DFT results

monoclinic Mo3SSe4Te (Cm) (-2.4% isotropic strain within the (100) plane) was studied in r2SCAN+D3(BJ), where its energy difference ΔE with respect to the unstrained lattice equals 9.564 meV per atom and its ⟨σ∥⟩ (tension positive) equals -3.248 GPa.
tetragonal ordered Sc0.25Ga0.5Al0.25N (P-4m2) (-3% (110) biaxial strain, out-of-plane dimension fixed) was studied in r2SCAN meta-GGA, where its energy difference ΔE with respect to the unstrained lattice equals 29.16 meV per atom and its ⟨σ∥⟩ (tension positive) equals -13.57 GPa.
tetragonal KNa4CuO2Se (P4/mmm) (uniaxial [001] strain of +3%, laterally clamped) was studied in r2SCAN+rVV10, where its energy difference ΔE with respect to the unstrained lattice equals 5.065 meV per atom and its uniaxial stress σ (positive in tension) equals 2.497 GPa.
CaCd2Zn2Te5 (R3m) (+1.5% uniaxial strain along [0001]) was studied in DFT (PBEsol), where its energy difference ΔE with respect to the unstrained lattice equals 1.348 meV per atom and its uniaxial stress σ (positive in tension) equals 0.880 GPa.
Within BEEF-vdW, trigonal Pb2SnSSe2 (P-3m1) (-2% isotropic strain within the (10-10) plane) is found to have an energy difference ΔE with respect to the unstrained lattice of 6.133 meV per atom and a ⟨σ∥⟩ (tension positive) of -1.683 GPa.
rock-salt NaCl (Fm-3m) (+0.8% biaxial strain in the (110) plane) was studied in WC, where its energy difference ΔE with respect to the unstrained lattice equals 0.242 meV per atom and its ⟨σ∥⟩ (tension positive) equals 0.384 GPa.
Within rVV10, rhombohedral SnS2 (R-3m) (uniaxial [1-100] strain of +4.5%) is found to have an energy difference ΔE with respect to the unstrained lattice of 13.77 meV per atom and a uniaxial stress σ (positive in tension) of 4.043 GPa.
rhombohedral Ca2AuO2Br (R-3m) (-3% isotropic strain within the (0001) plane) was studied in vdW-DF3-opt2, where its energy difference ΔE with respect to the unstrained lattice equals 14.59 meV per atom and its ⟨σ∥⟩ (tension positive) equals -4.020 GPa.
Within AM05, wurtzite AlP (P63mc) (-1.6% biaxial strain in the (0001) plane) is found to have an energy difference ΔE with respect to the unstrained lattice of 6.298 meV per atom and a ⟨σ∥⟩ (tension positive) of -3.141 GPa.
BaSr2CaSe4 (P2/m) (-2% uniaxial strain along [100]) was studied in DFT (PBEsol), where its energy difference ΔE with respect to the unstrained lattice equals 2.228 meV per atom and its uniaxial stress σ (positive in tension) equals -1.174 GPa.
Pt6SiGe3 (C2/m) (+0.8% uniaxial strain along [100]) was studied in PET-OMAD-S (machine-learned potential), where its energy difference ΔE with respect to the unstrained lattice equals 0.385 meV per atom and its uniaxial stress σ (positive in tension) equals 0.990 GPa.
Within r2SCAN meta-GGA, orthorhombic Cu2SiS3 (Cmc21) (uniaxial [100] strain of -2%) is found to have an energy difference ΔE with respect to the unstrained lattice of 2.396 meV per atom and a uniaxial stress σ (positive in tension) of -2.182 GPa.
YSc2InN4 (P4/mmm) (-1% biaxial strain in the (001) plane) was studied in DFT-LDA, where its energy difference ΔE with respect to the unstrained lattice equals 3.483 meV per atom and its ⟨σ∥⟩ (tension positive) equals -4.515 GPa.
beta-NaS (+2% isotropic strain within the (0001) plane) was studied in DFT-LDA, where its energy difference ΔE with respect to the unstrained lattice equals 3.533 meV per atom and its ⟨σ∥⟩ (tension positive) equals 1.587 GPa.
RbKCaSnO4 (P2/m) (+3% biaxial strain in the (001) plane, other dimensions held) was studied in r2SCAN meta-GGA, where its energy difference ΔE with respect to the unstrained lattice equals 18.55 meV per atom and its ⟨σ∥⟩ (tension positive) equals 6.043 GPa.
Within MACE-MPA-0 (machine-learned potential), tetragonal Sr2NbO4 (I4/mmm) (uniaxial [110] strain of +2%) is found to have an energy difference ΔE with respect to the unstrained lattice of 1.913 meV per atom and a uniaxial stress σ (positive in tension) of 2.012 GPa.